DFT results

Task: estimate the r2SCAN result for full-Heusler TiFe2Sn (1 1 0) (8.4 Å thick film) (remark: doubtful: it includes the strain energy of another functional's geometry).
Answer: surface energy σ 2.34 J/m2

Experimentally, TiO2 (rutile, P42/mnm) has a mean surface energy of 2.2 J/m² (anhydrous surface).
Q: What does rigid-ion Morse (force field) give for the (110) surface of rutile TiO2 (space group P42/mnm) (12.9 Å film)?
A: The surface energy σ is 1.65 J/m2.